Calculated properties

[TASK on r2SCAN geometries] In2O3:Sn (Ia-3, 6.25% of In sites, [Sn] = 1.9×10²¹ cm⁻³), periodic array of neutral dopants, site beside 6 O, at the undoped r2SCAN lattice, site symmetry -3, no spin-orbit coupling (remark: not checked against measurements; another form is close in energy, and other methods may prefer it): relative band velocity at E_F (doped/undoped, with the dopant-array band-folding correction) = 1, Bloch character of the unfolded band at the Fermi energy = 97 %, contribution of tin orbitals to the band on the Fermi surface (FS) = 5.3 %, host band weight on the substitution site before doping (at the Fermi surface) = 3.4 %